| compound | symmetry | theory | elastic constant C44 [GPa] | VRH Poisson's ratio | polycrystalline longitudinal sound velocity [km/s] | vt (polycrystal) [km/s] | Debye characteristic temperature from elastic data [K] |
|---|---|---|---|---|---|---|---|
| trigonal Sc2O2S | P-3m1, No. 164 | MACE-MPA-0 (machine-learned potential) | 83.08 | 0.259 | 7.850 | 4.475 | 617.2 |